Bi2In2Se5 (space group #164)
functional: r2SCAN with spin–orbit coupling
remark: The undoped crystal's own electrons and holes change the coefficient by 10 μV/K or more up to 10²⁰ per cm³ at 300 K, up to 10²¹ at 600 K and up to 10²¹ at 900 K, and the second set's often at heavier doping and lower temperature too. Those values, of which some even have their sign reversed, hang on the overlap, and on giving electrons and holes the same relaxation time. r2SCAN can close a real gap. HSE06 gives these bands no gap
600 K thermoelectric power (TEP) without doping: 4 μV/K
900 K thermoelectric power (TEP) without doping: -3 μV/K

MnRuP (space group #6)
functional: DFT (r2SCAN)
net spin moment: 0.00 μ_B/atom

Ta4W3Ir (space group #47)
functional: DFT (r2SCAN)
iridium electric field gradient (V_zz): 24.0 ×10²¹ V/m²
asymmetry parameter of the electric field gradient at Ir: 0.11
absolute value of the nuclear quadrupole coupling constant of iridium: 473 MHz
highest ν_NQR(Ir): 237 MHz

Ca2RhIrSi2 (space group #72), 193Ir Mössbauer spectrum
functional: DFT (r2SCAN)
quadrupolar splitting for Ir: 0.91 mm/s
iridium electric field gradient (V_zz): 5.76 ×10²¹ V/m²
asymmetry parameter of the electric field gradient at Ir: 0.37

AsTe (space group #164), holes
functional: r2SCAN with spin–orbit coupling
remark: The undoped crystal's own electrons and holes change the coefficient by 10 μV/K or more up to 10¹⁹ per cm³ at 300 K, up to 10²⁰ at 600 K and up to 10²⁰ at 900 K, and the second set's often at heavier doping and lower temperature too. Those values, of which some even have their sign reversed, hang on the overlap, and on giving electrons and holes the same relaxation time. r2SCAN can close a real gap
absolute Seebeck coefficient S(T = 600 K) at doping level N = 1e+18 cm⁻³: -23 μV/K
absolute Seebeck coefficient S(T = 600 K) at doping level N = 1e+19 cm⁻³: -14 μV/K
absolute Seebeck coefficient S(T = 600 K) at doping level N = 1e+21 cm⁻³: 37 μV/K

Pb4HgF10 (space group R-3m)
functional: DFT (r2SCAN)
mercury electric field gradient (V_zz): -9.35 ×10²¹ V/m²
asymmetry parameter of the electric field gradient at Hg: 0.00
absolute value of the nuclear quadrupole coupling constant of mercury: 87.5 MHz
highest ν_NQR(Hg): 43.8 MHz

IGZO (ZnInGaO4) (space group #160)
functional: r2SCAN with spin–orbit coupling
undoped electrical conductivity over relaxation time at 900 K: 0.00019 ×10¹⁸ per Ω m s

Ta4AuZnC2 (space group #187)
functional: DFT (r2SCAN)
carbon electric field gradient (V_zz): 0.14 ×10²¹ V/m²

Sr3IrIn3Ge2 (space group #189)
functional: DFT (r2SCAN)
iridium electric field gradient (V_zz): -10.5 ×10²¹ V/m²
asymmetry parameter of the electric field gradient at Ir: 0.00

Ba2P (space group #58)
functional: r2SCAN+rVV10
ΔE_hull: 53 meV/atom
cohesive energy: 3.67 eV atom⁻¹
density of states at the Fermi level: 0.09 per eV per atom
unrenormalized Sommerfeld coefficient γ_0: 0.63 mJ/(mol K²)
mass per unit volume: 3.73 g/cm3

ZrMnCo2Ir2Al2 (space group #115)
functional: DFT (r2SCAN)
manganese electric field gradient (V_zz): 0.24 ×10²¹ V/m²

RbCoRhS3 (space group #11)
functional: DFT (r2SCAN)
remark: With all its spins parallel, the crystal lies 53 meV per spin above this order in r2SCAN, which is far more than in the model. So its spins don't follow the model, and none of these values can be relied on
Curie–Weiss temperature: 79 K

RaFeAsO (space group #129)
functional: DFT (r2SCAN)
theoretical band gap E_g: 0.00 eV

Ba2AgAu6Ga (space group #166)
functional: DFT (r2SCAN)
gold electric field gradient (V_zz): -25.7 ×10²¹ V/m²
asymmetry parameter of the electric field gradient at Au: 0.30
absolute value of the nuclear quadrupole coupling constant of gold: 340 MHz
highest ν_NQR(Au): 172 MHz

P4_2/mnm TiO2(100)/Fm-3m PbSe(100) junction
functional: r2SCAN+rVV10 with HSE06 band edges
remark: this method missed its lab check
band offset CBM(TiO2) − CBM(PbSe): 0.13 eV

AuSb2Se (space group #12), 197Au Mössbauer spectrum
functional: DFT (r2SCAN)
quadrupolar splitting for Au: -0.56 mm/s
gold electric field gradient (V_zz): -5.27 ×10²¹ V/m²
asymmetry parameter of the electric field gradient at Au: 0.11

Ba3NiO4 (space group #148)
functional: r2SCAN+U
electron effective mass m*: 19.00 mₑ

Y3RhIr2Sn3 (space group #189), 193Ir Mössbauer spectrum
functional: DFT (r2SCAN)
quadrupolar splitting for Ir: 6.90 mm/s
iridium electric field gradient (V_zz): 44.8 ×10²¹ V/m²
asymmetry parameter of the electric field gradient at Ir: 0.00

ordered Mg0.5Hg0.5Se (space group #8)
functional: r2SCAN+rVV10
Mg rms displacement from equilibrium along a, ⟨u_a²⟩^(1/2), at 298 K: 0.134 Å
rms displacement u_rms of Mg along [010] at T = 298 K: 0.120 Å
r.m.s. amplitude of thermal vibration of Mg along the c-axis at T = 298 K: 0.136 Å
Hg rms displacement from equilibrium along a, ⟨u_a²⟩^(1/2), at 298 K: 0.151 Å
rms displacement u_rms of Hg along [010] at T = 298 K: 0.185 Å
r.m.s. amplitude of thermal vibration of Hg along the c-axis at T = 298 K: 0.158 Å

Sc11Ir4Sn9 (space group #65)
functional: DFT (r2SCAN)
iridium electric field gradient (V_zz): 24.7 ×10²¹ V/m²
asymmetry parameter of the electric field gradient at Ir: 0.50
absolute value of the nuclear quadrupole coupling constant of iridium: 488 MHz
highest ν_NQR(Ir): 254 MHz

Ca2YPt (space group #99)
functional: DFT (r2SCAN)
platinum electric field gradient (V_zz): -1.80 ×10²¹ V/m²
asymmetry parameter of the electric field gradient at Pt: 0.00

RuOF3 (space group #19)
functional: DFT (r2SCAN)
rms vibrational amplitude of ruthenium along a single axis at T = 0 K: 0.032 Å
rms vibrational amplitude of oxygen along a single axis at T = 0 K: 0.057 Å
rms vibrational amplitude of fluorine along a single axis at T = 0 K: 0.062 Å

FeNi5Pd6 (space group #10)
functional: r2SCAN with spin–orbit coupling
magnetic anisotropy energy density: 0.14 MJ/m³
magnetic anisotropy energy (MAE): 0.023 meV per magnetic atom
anisotropy field B_a: 0.50 T
magnetic hardness parameter κ: 0.59
BH_max limit: 103 kJ/m³

thallium indium sulfide-III, holes
functional: r2SCAN with spin–orbit coupling
remark: The undoped crystal's own electrons and holes change the coefficient by 10 μV/K or more up to 10¹⁸ per cm³ at 600 K and up to 10¹⁹ at 900 K, and the second set's often at heavier doping and lower temperature too. Those values hang on the gap, and on giving electrons and holes the same relaxation time. r2SCAN usually makes a gap too narrow. HSE06 gives these bands a gap of 0.82 eV
absolute Seebeck coefficient S(T = 300 K) at doping level N = 1e+21 cm⁻³: 26 μV/K

TlCuHgS2 (space group P2/c)
functional: r2SCAN+rVV10
asymmetry parameter of the electric field gradient at Tl: 0.22

TiNi2Ir (space group #123)
functional: r2SCAN with spin–orbit coupling
magnetic anisotropy energy density: -1.07 MJ/m³
magnetic anisotropy energy (MAE): -0.17 meV per magnetic atom

Ni2Cu3 (space group R-3m)
functional: r2SCAN with spin–orbit coupling
magnetic anisotropy energy density: 0.093 MJ/m³
magnetic anisotropy energy (MAE): 0.016 meV per magnetic atom

GeSi2O6 (space group #15), at 300 K
functional: DFT (r2SCAN)
Λ_median of heat-carrying phonons: 10 nm
κ-weighted median phonon relaxation time: 3.5 ps

NiAu2F8 (space group P21/c)
functional: r2SCAN+U
absolute value of the nuclear quadrupole coupling constant of gold: 343 MHz
highest ν_NQR(Au): 172 MHz

Sr4AsNTe (space group #63)
functional: r2SCAN with spin–orbit coupling
remark: The undoped crystal's own electrons and holes change the coefficient by 10 μV/K or more up to 10¹⁹ per cm³ at 900 K, and the second set's often at heavier doping and lower temperature too. Those values hang on the gap, and on giving electrons and holes the same relaxation time. r2SCAN usually makes a gap too narrow. HSE06 gives these bands a gap of 1.13 eV
intrinsic S_cc(300 K): -294 μV/K

Au2AgIn (space group #139), 197Au Mössbauer spectrum
functional: DFT (r2SCAN)
quadrupolar splitting for Au: 0.51 mm/s
gold electric field gradient (V_zz): 4.79 ×10²¹ V/m²
asymmetry parameter of the electric field gradient at Au: 0.00

SrCo3Pd4O12 (space group #204)
functional: r2SCAN+U
ΔE_hull: 77 meV/atom